DFT results

| crystal | space group | functional | lattice parameter a [Å] | c lattice constant [Å] | D_calc [g/cc] | average nearest-neighbor distance ⟨d_NN⟩ [Å] | shortest As–X distance (X in the first shell) [Å] | distance from arsenic to the furthest atom in its first coordination sphere [Å] |
|---|---|---|---|---|---|---|---|---|
| Hf3Ru3BiAs2 | P3, no. 143 | DFT (PBEsol) | 6.715 | 3.926 | 12.97 | 2.604 | 2.511 | 2.724 |